| compound | case | theory | remark | result |
|---|---|---|---|---|
| InAs(110) surface without adsorbates | reaction H2 → H* + H* (dissociative adsorption), 1.57 nm² cell | r2SCAN+rVV10 | not checked against measurements | adsorption energy prior to reaction, negative for binding -0.08 eV; E_rxn (product vs. separated reactants) 0.43 eV; energy change from the separated reactants to the product, at the best site located 0.07 eV |
| NH2/NH-terminated β-Si3N4(0001) (6.0 NH2/nm², 6.0 NH/nm²) | etch step (*N)2GeF2 + HCl(g) → (*N)GeClF2 + *NH (HCl breaking the Ge-N back bond; once the site has reacted with 1 HF; Ge in place of the reacting Si atom; the site also has a dative bond to *NH2), 1.50 nm² cell | RPBE//r2SCAN+rVV10 | not checked against measurements; a proton is already shared or passed in the adsorbed state | pre-reaction adsorption energy (negative = favorable) -0.67 eV |
| Si(001)-(2×1):H with non-rebonded SB steps | reaction SnH4(g) + H* → SnH3* + H2(g) (exchange with a surface group; the molecule's Sn atom gives one of its own H atoms to the leaving group, and takes the surface's) at a surface Si atom at a step's edge, 4.73 nm² cell | r2SCAN+rVV10 | not checked against measurements | adsorption energy prior to reaction, negative for binding -0.22 eV; reaction energy after desorption of the gaseous product, relative to the separated reactants -0.33 eV; reaction energy excluding product desorption (separated reactants to adsorbed products) -0.37 eV; desorption energy of the gaseous product 0.04 eV |
| otherwise clean AlSb(110) surface | reaction H2(g) + CH3* → H* + CH4(g) (exchange with a surface group; the molecule's H atom bonds to the surface group's C atom, and the rest of the molecule stays on the surface) at a surface Al atom, a neighbouring Sb bears H, 1.61 nm² cell | RPBE//r2SCAN+rVV10 | not checked against measurements | adsorption energy prior to reaction, negative for binding 0.05 eV; reaction energy after desorption of the gaseous product, relative to the separated reactants -0.11 eV; energy of reaction from isolated reactants to isolated products, at the best site identified -0.38 eV; reaction energy excluding product desorption (separated reactants to adsorbed products) 0.00 eV; desorption energy of the gaseous product -0.11 eV |
| clean AlN(10-10) surface | reaction Al(CH3)3(g) → Al(CH3)2* + CH3* (dissociative adsorption; Al(CH3)2 goes to the N atom and CH3 to the Al atom) at two top atoms that face each other across a trough (bare Al and bare N), 1.23 nm² cell | r2SCAN+rVV10 | not checked against measurements | adsorption energy prior to reaction, negative for binding -3.02 eV; E_rxn (product vs. separated reactants) -3.36 eV |
| α-cristobalite SiO2(101) with 4.9 single silanols per nm² | reaction O-H* + Ni(EtCp)2 → O-Ni(EtCp)* + EtCpH (first ligand exchange), 1.63 nm² cell | rev-vdW-DF2//r2SCAN+rVV10 | not checked against measurements | adsorption energy prior to reaction, negative for binding -0.73 eV; reaction energy after desorption of the gaseous product, relative to the separated reactants 0.28 eV; energy of reaction from isolated reactants to isolated products, at the best site identified 0.33 eV; reaction energy excluding product desorption (separated reactants to adsorbed products) -0.25 eV; desorption energy of the gaseous product 0.54 eV |
| bare bixbyite Y2O3(111) | ligand transfer O* + PCl3 → O-PCl2* + Cl*, which hands Cl to a top Y atom (originally bonded to 5 O), 1.94 nm² cell | HSE06-D3(BJ)//r2SCAN+rVV10 | not checked against measurements | pre-reaction adsorption energy, negative for a bound state -1.27 eV |
| Ge(100)-(2×1), with one H on each dimer atom | etch step (*Ge)2(*GeH)GeCl + HCl(g) → (*Ge)2GeCl2 + *GeH2 (HCl breaking the Ge-Ge dimer bond), 1.28 nm² cell | RPBE//r2SCAN+rVV10 | not checked against measurements | pre-reaction adsorption energy (negative = favorable) 0.00 eV; energy of reaction (infinitely separated reactants to product) 0.59 eV; relative energy of the product at the best site found (separated reactants as zero) 0.26 eV |
| bare rutile GeO2(110) | etch step *Ge + *OH + HCl(g) → *Ge-Cl + H2O(g) (HCl turning OH into H2O; once the site has reacted with 1 HCl), 1.07 nm² cell | RPBE//r2SCAN+rVV10 | not checked against measurements; sensitive to the slab's thickness | pre-reaction adsorption energy (negative = favorable) 0.08 eV; relative energy of the separated products (separated reactants = 0) 1.27 eV; energy of reaction for the most favourable site examined, with reactants and products at infinite separation 0.63 eV; final-state energy relative to the separated reactants (products still adsorbed) 0.11 eV |
| bare GaAs(001)-β2(2×4) | reaction CBr4(g) → CBr3* + Br* (dissociative adsorption) at the two atoms of one dimer (bare As and bare As), the dimer is a top one, 2.55 nm² cell | RPBE//r2SCAN+rVV10 | not checked against measurements; the adsorbed state is at another site | adsorption energy prior to reaction, negative for binding 0.24 eV |
| SnF4(001) | ligand transfer F* + TiCl4 → Cl* + TiFCl3, which hands Cl to a top Sn atom (originally bonded to 6 F; already with 2 Cl in place of as many F), 1.65 nm² cell | ωB97M-V//r2SCAN+rVV10 | not checked against measurements | pre-reaction adsorption energy, negative for a bound state -0.43 eV; ΔEr from isolated reactants to desorbed products 0.29 eV; E(adsorbed products) − E(separated reactants) -0.08 eV; product desorption energy 0.37 eV |
| MgF2(110) | ligand transfer F* + SiBr4 → Br* + SiFBr3, which hands Br to a top Mg atom (originally bonded to 5 F), 1.58 nm² cell | rev-vdW-DF2//r2SCAN+rVV10 | not checked against measurements | pre-reaction adsorption energy, negative for a bound state -0.60 eV; E(adsorbed products) − E(separated reactants) -0.30 eV |
| H-covered Ge(001)-2×1 | reaction AsH3(g) + H* → AsH2* + H2(g) (exchange with a surface group; the two bonds swap partners) at a surface Sn atom next to Ge, 2.56 nm² cell | ωB97M-V//r2SCAN+rVV10 with a CCSD(T) cluster correction | not checked against measurements | adsorption energy prior to reaction, negative for binding -0.25 eV; reaction energy after desorption of the gaseous product, relative to the separated reactants -0.64 eV; reaction energy excluding product desorption (separated reactants to adsorbed products) -0.72 eV; desorption energy of the gaseous product 0.08 eV |
| hydroxylated β-Ga2O3(010), with 5.8 terminal OH and 5.8 bridging OH per nm² | reaction O-GaMe2* + O → O-GaOMe* + Me (ligand's substitution by a radical; following O-H* + GaMe3 → O-GaMe2* + CH4; the grafted Ga is bonded to one O and one OH of the surface), 1.37 nm² cell | rev-vdW-DF2//r2SCAN+rVV10 | not checked against measurements | adsorption energy prior to reaction, negative for binding -0.68 eV; reaction energy after desorption of the gaseous product, relative to the separated reactants -1.82 eV |
| clean (111) surface of Pt | reaction NH3 → NH2* + H* (dissociative adsorption), 1.07 nm² cell | r2SCAN+rVV10 | not checked against measurements; its electronic state is in doubt | adsorption energy prior to reaction, negative for binding -1.31 eV; E_rxn (product vs. separated reactants) -0.08 eV; energy change from the separated reactants to the product, at the best site located -0.75 eV |
| α-AlF3(01-12), six-coordinated site | ligand transfer F* + Si(CH3)3(NMe2) → NMe2* + SiF(CH3)3, which hands NMe2 to a top Al atom (originally bonded to 6 F), 1.92 nm² cell | HSE06-D3(BJ)//r2SCAN+rVV10 | not checked against measurements | pre-reaction adsorption energy, negative for a bound state -1.34 eV; ΔEr from isolated reactants to desorbed products 0.28 eV; E(adsorbed products) − E(separated reactants) -1.26 eV; product desorption energy 1.55 eV; ΔE_rxn (separated reactants → separated products, lowest-energy surface configuration found) 0.11 eV |
| bare wurtzite ZnO(10-10) | reaction H2O → OH* + H* (dissociative adsorption), 1.34 nm² cell | HSE06-D3(BJ)//r2SCAN+rVV10 | not checked against measurements | adsorption energy prior to reaction (negative values indicate binding) -1.21 eV; energy change on forming the product from the separated reactants -1.19 eV |
| hydroxylated α-Al2O3(0001) (5.1 terminal OH nm⁻², 5.1 bridging OH nm⁻²) | reaction O-H* + SiH2Cl2 → O-SiH2Cl* + HCl (first ligand exchange), 1.37 nm² cell | r2SCAN+rVV10 | not checked against measurements | adsorption energy prior to reaction (negative values indicate binding) -0.57 eV; ΔE from infinitely separated reactants to infinitely separated products -0.59 eV; energy change on going from infinitely separated reactants to surface-bound products, before any desorb -0.77 eV; desorption energy of the gas-phase product 0.17 eV |
| otherwise H-passivated C(110) diamond surface | reaction H(g) + SiH3* → SiH2* + H2(g) (abstraction by a radical) at a surface C atom, a neighbouring C bears H, 1.07 nm² cell | ωB97M-V//r2SCAN+rVV10 | not checked against measurements | adsorption energy prior to reaction, negative for binding 0.07 eV; reaction energy after desorption of the gaseous product, relative to the separated reactants -0.65 eV; reaction energy excluding product desorption (separated reactants to adsorbed products) -0.73 eV; desorption energy of the gaseous product 0.07 eV |
| MgCl2(10-14) | ligand transfer Cl* + SiI(CH3)3 → I* + SiCl(CH3)3, which hands I to a top Mg atom (originally bonded to 5 Cl), 1.56 nm² cell | ωB97M-V//r2SCAN+rVV10 | not checked against measurements | pre-reaction adsorption energy, negative for a bound state -0.71 eV; ΔEr from isolated reactants to desorbed products -0.05 eV; E(adsorbed products) − E(separated reactants) -0.13 eV |
| LaF3(0001) | ligand transfer F* + SOCl2 → Cl* + SOFCl, which hands Cl to a top La atom (originally bonded to 9 F), 1.33 nm² cell | HSE06-D3(BJ)//r2SCAN+rVV10 | not checked against measurements | pre-reaction adsorption energy, negative for a bound state -0.78 eV; ΔEr from isolated reactants to desorbed products -0.32 eV; E(adsorbed products) − E(separated reactants) -0.85 eV; product desorption energy 0.53 eV |
| clean (001)-oriented slab of monoclinic WO3 | etch step CH2F2(g) → CH2F (on 1 O) + F (on 1 W) (CH2F2 breaking its C-F bond), 1.08 nm² cell | rev-vdW-DF2//r2SCAN+rVV10 | not checked against measurements | pre-reaction adsorption energy, negative for a bound state -0.47 eV; product energy with respect to the separated reactants -0.45 eV |
| clean (-111)-oriented slab of monoclinic ZrO2 | etch step NF3(g) → 2 F (each on 1 Zr) + F (on 2 Zr) + N (on 1 O), which forms NO, with the surface's Zr-O and Zr-O parted, where the NO is held as a cation (NF3 breaking its N-F bond), 1.33 nm² cell | r2SCAN+rVV10 | not checked against measurements | pre-reaction adsorption energy, negative for a bound state -0.48 eV; product energy with respect to the separated reactants -5.43 eV |
| bare MgO(100) | ligand transfer O* + Htfac → O-H* + tfac* (tfac = trifluoroacetylacetonate), which hands tfac to a top Mg atom (originally bonded to 5 O), 1.41 nm² cell | ωB97M-V//r2SCAN+rVV10 | not checked against measurements | pre-reaction adsorption energy, negative for a bound state -0.96 eV; product energy with respect to the separated reactants -1.81 eV |